{"compound": "Pd3Te4", "space_group": "R-3m, rhombohedral", "system": "spin-orbit: if heavy", "method": "the bands' velocities (r2SCAN, with PBEsol's spin-orbit correction)", "r2SCAN plasma frequency [eV]": 4.67}
{"compound": "Mg2HfIr2Ag", "space_group": "P4/mmm", "method": "DFT-r2SCAN", "r2SCAN plasma frequency [eV]": 4.12, "phonon-limited resistivity at 77 K from the Ziman formula (r2SCAN) [μΩ-cm]": 1.65, "Drude relaxation time at 300 K (r2SCAN) [fs]": 31.1, "phonon-limited (1/ρ)(dρ/dT) at T = 300 K from r2SCAN [% per K]": 0.358, "resistivity anisotropy ρ_max/ρ_min (r2SCAN)": 1.49, "r2SCAN electron-phonon resistivity at 300 K in the lowest-resistivity direction [μΩ-cm]": 8.27}
{"compound": "palladium monotelluride", "space_group": "R3m, rhombohedral", "system": "spin-orbit: if heavy", "method": "the bands' velocities (r2SCAN, with PBEsol's spin-orbit correction)", "r2SCAN plasma frequency [eV]": 3.63}
{"compound": "Hf2GaC", "space_group": "P63/mmc, hexagonal", "system": "spin-orbit: if heavy", "method": "the bands' velocities (r2SCAN, with PBEsol's spin-orbit correction)", "r2SCAN plasma frequency [eV]": 4.18}